| formula | space group | system | functional | remark | result |
|---|---|---|---|---|---|
| polar orthorhombic (Pca21) ZrO2 with Er on 6.25% of the cation sites and compensating vacancies on 1.56% of the O sites | - | at zero stress, single quasirandom Zr30Er2O63 supercell without domain walls, tensor axes: 1 long axis, 3 along P (P = 0 in fluorite) | DFT (PBEsol) | not checked against measurements | elastic constant C44 76 GPa; elastic constant C55 73 GPa; elastic constant C66 106 GPa |
| BAs | F-43m | glide on (111) with slip vector 1/2[1-10], shuffle-set slip, 10×10²⁰ valence-band holes per cubic centimeter | HSE06 on r2SCAN geometries | not checked against measurements | unstable stacking fault energy (also relaxed sideways) 3083 mJ/m² |